First-principles data

ordered BeTe₀.₇₅Se₀.₂₅ (#215) / PET-OMAD-S (machine-learned potential) / formation energy: -0.4 eV/atom
ordered Hg₀.₅Mg₀.₅Se (#156), P3m1-ordered, unlike-pair fraction 12% / r2SCAN / formation energy: -0.8 eV/atom
GaAl₅PAs₅ (#8) / r2SCAN / formation energy: -0.6 eV/atom
Au₂S (gold(I) sulfide) (#224) / PBE / formation energy: -0.1 eV/atom
ordered Hf₀.₅Zr₀.₅Si₁.₅Ge₀.₅ (#8) / r2SCAN / formation energy: -0.6 eV/atom
NaLiTaO₂ (#8) / PBE / formation energy: -1.6 eV/atom
Sc2InAl2N5 (R3m) / PBEsol / formation energy: -1.2 eV/atom
Hf₃CN₂ (#12), C2/m-ordered, unlike-pair fraction 39% / r2SCAN / formation energy: -1.8 eV/atom